Ge3Si3N8 (Pm), neutral nitrogen vacancy (site 2 of 8), 28 atoms per supercell
functional: GGA-PBE
mean outward displacement of first-shell atoms from the defect site: -0.065 Å
maximum change in position of a host atom: 0.451 Å

CSi2 (P3m1), neutral carbon-on-silicon antisite (next to 4 C), 24 atoms per supercell
functional: GGA-PBE
mean outward displacement of first-shell atoms from the defect site: -0.220 Å
maximum change in position of a host atom: 0.228 Å

HfZrTiN3 (P3m1), neutral Hf vacancy, 24-atom cell
functional: r²SCAN
mean outward displacement of first-shell atoms from the defect site: 0.107 Å
maximum change in position of a host atom: 0.136 Å

Ti4TaNbRu6 (I4mm), neutral Ta-on-Ti antisite (site 3 of 4), 24-atom cell
functional: GGA-PBE
mean outward displacement of first-shell atoms from the defect site: 0.015 Å
maximum change in position of a host atom: 0.016 Å

In2PSb (P3m1), neutral indium vacancy (next to 1 P and 3 Sb), 36 atoms per supercell
functional: r²SCAN
mean outward displacement of first-shell atoms from the defect site: -0.457 Å
maximum change in position of a host atom: 0.549 Å

In2Ga2P3Sb (Cmm2), neutral Ga-on-Sb antisite, 32-atom cell
functional: GGA-PBEsol
mean outward displacement of first-shell atoms from the defect site: -0.151 Å
maximum change in position of a host atom: 0.292 Å

NbWSe2Te2 (P-6m2), neutral Nb-on-W antisite, 24-atom cell
functional: rVV10
mean outward displacement of first-shell atoms from the defect site: 0.031 Å
maximum change in position of a host atom: 0.033 Å

Zr2Al (I4/mcm), neutral Al vacancy, under -0.8% of biaxial strain in the (001) plane, 24-atom cell
functional: GGA-PBEsol
mean outward displacement of first-shell atoms from the defect site: -0.010 Å
maximum change in position of a host atom: 0.041 Å